## bare Mo(110), Si atom (in C2H6NSi; bonded to N, and to 3 Mo of the surface) of reacted SiH3(NMe2) (split into C2H6NSi (on Mo) and 3 × H (on Mo)), coverage 0.89 per nm²
r2SCAN ΔSCF on r2SCAN+rVV10 geometries results
remark: not checked against measurements; other products may be lower
core-level Si 2p3/2 binding-energy shift (relative to Si bonded to 3 H and N in gaseous SiH3(NMe2), after adding the adsorbate-free surface's work function): -2.99 eV
initial-state part of the Si 2p3/2 shift (relative to Si bonded to 3 H and N in gaseous SiH3(NMe2), after adding the adsorbate-free surface's work function): 0.74 eV
final-state (screening) part of the Si 2p3/2 shift (relative to Si bonded to 3 H and N in gaseous SiH3(NMe2), after adding the adsorbate-free surface's work function): -3.73 eV

## surface step HI* + O* → OH* + I* on tetragonal MoSi2(110) (mixed Mo/Si termination)
harmonic transition-state theory on r2SCAN+rVV10//rev-vdW-DF2 results
remark: the same calculation in rev-vdW-DF2 missed its lab check on barriers
log10(kf/s⁻¹) at 200 °C, per site at unit coverages: 12.7
log10(kf/s⁻¹) at 300 °C, per site at unit coverages: 12.6
log10(kf/s⁻¹) at 400 °C, per site at unit coverages: 12.6
log10 of the reverse rate coefficient in s⁻¹ per surface site at 300 °C, for unit coverages of the reacting species: 6.8

## Q³ α-cristobalite SiO2(101) surface (4.9 SiOH nm⁻²), band of the symmetric N-H stretch of NH2 bonded to Hf (one mode per cell) at the reacting site after the step O-HfI3* + NH3 → O-HfI2(NH2)* + HI (earlier: HfI4 binds at O-H and loses I as HI), A_cell = 1.6 nm²
DFT-PBEsol results
remark: such values missed their lab check in r2SCAN+rVV10; another conformer than in r2SCAN+rVV10; the product may have lower forms
harmonic frequency ω: 3385 1/cm

## inward diffusion of B at the Si-terminated MnP-type RhSi(011) surface, axes b < a < c, 1.3 B atoms/nm², from its most stable site up to 2.15 Å deep to that 2.15 to 4.3 Å deep
r2SCAN+rVV10 + harmonic transition-state theory on rescaled rev-vdW-DF2 geometries and vibrations results
remark: not checked against measurements; metastable, as a structure with a displaced host atom lies lower
log₁₀(k/s⁻¹) at 200 °C: -2.4
log₁₀(k/s⁻¹) at 300 °C: 0.3
log₁₀(k/s⁻¹) at 400 °C: 2.2

## reaction Ni(Me-amd)2* → Ni(CH3NC(CH3)NCH2)(Me-amd)* + H* on Al/Ni-terminated NiAl(110) precovered with 12.2 Al per nm², 1.64 nm² cell, Me-amd: N,N'-dimethylacetamidinate
harmonic transition-state theory on rev-vdW-DF2 results
remark: this method missed its lab check on clean surfaces' barriers; the surface itself rearranges; an adsorbed state may be short-lived; may be too fast, as any rise to the separated fragments isn't counted
log10(k1/s⁻¹), forward step, T = 200 °C: -3.4
log10(k1/s⁻¹), forward step, T = 300 °C: -0.5
log10(k1/s⁻¹), forward step, T = 400 °C: 1.6

## bare α-Al2O3(1-102) slab, etch step *OH + *OH → *O + H2O(g) (H2O forming from OH and a neighbouring OH; once the site has reacted with 2 HBr), 1.22 nm² slab model
transition-state theory on r2SCAN+rVV10 results
remark: not checked against measurements; the initial surface may have a lower form; the products lie above the transition state
barrier-crossing rate constant at 25 °C, expressed as log10(k/s⁻¹): -11.0
barrier-crossing rate constant at 250 °C, expressed as log10(k/s⁻¹): -0.5
barrier-crossing rate constant at 600 °C, expressed as log10(k/s⁻¹): 5.2

## Zr in P63/mmc, Y on Zr's site
optB86b-vdW on r2SCAN geometries results
remark: not checked against measurements
E_sol(Y) vs. bulk Y: 0.24 eV

## rutile SnO2, Sn vacancy (V_{Sn}), spin-polarized, total moment 1 μB at charge state -3 and 0 μB at charge state -4
HISS + one-dimensional multiphonon theory with HSE06 coupling results
remark: an unsure charge correction; from an extrapolated curve; other routes probably dominate; such values missed their lab check badly, and real capture can be far faster
direct multiphonon hole capture cross-section at 300 K, charge state -4: 2.3e-21 cm²

## amorphous In-Ga-Zn oxide (In:Ga:Zn = 4:1:1), O atom (bonded to 2 In and 1 Ga; 2.96 Å from the defect) at an O vacancy holding one H (charge +1; as H on metal; the missing O was bonded to 3 In and 1 Zn; nearest metals In at 2.2 Å, In at 2.3 Å, Zn at 2.5 Å, In at 2.6 Å and Ga at 3.3 Å)
DFT-r2SCAN results
remark: not checked against measurements; a learned potential made the glass; without the cell's charged background, about 0.2 eV higher per unit of positive charge; with the core hole its sign may differ
initial-state O 1s binding energy relative to the average for oxygen in the defect-free film: 0.09 eV
O 1s BE shift (initial state only, same atom, defective minus pristine): 0.01 eV

## a bilayer of H-WSTe (S-W-Te from the bottom) on H-WSTe (Te-W-S from the bottom) sliding from AbA BcB to AbA CaC stacking, sites lettered from the bottom, anions in capitals
r2SCAN+rVV10 results
remark: not checked against measurements
shear-type domain boundary energy (Frenkel-Kontorova): 0.981 eV/nm
γDW (tensile, Frenkel-Kontorova): 1.527 eV/nm
tensile domain wall width (Frenkel-Kontorova model): 6.42 nm

## non-crystalline In–Ga–Zn oxide with [In]:[Ga]:[Zn] = 4:2:3, In atom (neighbours O at 2.05, 2.06, 2.12, 2.22 and 2.22 Å; nearest metal Zn at 3.11 Å; 2.44 Å from the defect) at an O vacancy with one H 2.8 Å away (charge 0; as H on metal; the missing O was bonded to 2 In and 1 Ga; the metals nearest to the vacant site are Ga at 1.8 Å, Ga at 2.3 Å, In at 2.4 Å, Zn at 2.5 Å and In at 2.9 Å)
HSE06 on r2SCAN geometries results
remark: a learned potential made the glass; it may ionize in a larger cell; this form is never the stable one in HSE06
s-projected atomic spin population (PAW sphere): -0.001 electrons
p-orbital spin population in the atom's PAW sphere: 0.000 electrons
d contribution to the atomic spin moment inside the PAW sphere: 0.001 electrons

## zinc-blende GaAs in F-43m, N on As's site next to Te on As's site, charge +1, Cs symmetry, local vibrational mode: the 3rd highest of 3
DFT-r2SCAN results
harmonic frequency ω: 440 1/cm
ω_harm (64-site cell, 1 k-point): 435 1/cm
harmonic wavenumber after ¹⁴N → ¹⁵N isotopic substitution at the defect N atom: 426 1/cm

## hexagonal GaN, As replacing N paired with Fe replacing Ga (As_{N}–Fe_{Ga}), charge +2, spin 5/2, about Cs symmetry, nucleus: Ga with 3 N at 1.89 to 1.90 Å and 1 As at 2.42 Å, 4.0 Å from the atom with the most spin, mean of 2 alike
DFT-HSE06 results
remark: a state with opposed spins is lower; not HSE06's ground state; the isotropic part lacks core polarization
⁶⁹Ga principal hyperfine coupling constant (smallest in magnitude): -9.07 MHz
intermediate-magnitude principal value of the ⁶⁹Ga hyperfine tensor: -20.2 MHz
⁶⁹Ga principal hyperfine coupling constant (largest in magnitude): -20.4 MHz

## TiN(111), with a full layer of NH in the places of the next N, C atom (in C2H5Zn; bonded to 3 H and C) of the adsorbed product of the step N-H* + ZnEt2 → N-ZnEt* + C2H6, coverage 1.08 per nm²
r2SCAN on r2SCAN+rVV10 geometries results
remark: an idealized termination; the product may have lower forms; the hole is probably overscreened in this small cell
Bader charge of C with the core hole (hole charge included): -1.15 e
Bader electrons gained by the adsorbate upon core-hole creation (overestimates the charge transfer): 0.51

## MgZnO2(Pmc21):Ge_Mg 12.5%, 2.6×10²¹ cm⁻³, atomically ordered alloy, neutral dopants on a regular lattice, r2SCAN cell of the dopant-free crystal, SOC off
HSE06 on r2SCAN geometries results
remark: not checked against measurements; the host is distorted throughout the cell; the valence band edge is ill-defined
theoretical lowest in-gap impurity band centre, E − E_VBM: 0.17 eV
theoretical bottom of the lowest dopant-induced band in the gap, with respect to the VBM: 0.04 eV
theoretical top of the lowest impurity band in the gap above the valence band edge: 0.25 eV
occupancy of the lowest-energy impurity band lying in the gap: 100 %
PDOS weight on Ge of the lowest in-gap impurity state: 0.0 %
fraction on the neighbours of Ge of the lowest impurity band in the gap: 25 %

## gas-phase dissociative ionization e⁻ + ScCl2(NMe2) → ScCl(NMe2)⁺ + Cl + 2 e⁻
PBE0-D3(BJ)//ωB97X-D3(BJ) results
remark: not checked against measurements
minimum energy thermochemically required for the reaction at 0 K: 11.32 eV